Calculated properties

triclinic Cu₃Nb₂O₈ (copper niobium oxide) (P1̄), element: O by r2SCAN, with a core hole -> average O 1s binding energy (core-hole method) 528.79 eV, range of O 1s core-level binding energies across sites 0.42 eV
ZrSnO4 (Cmmm), element: O by r2SCAN, with a core hole -> average O 1s binding energy (core-hole method) 528.26 eV, range of O 1s core-level binding energies across sites 0.01 eV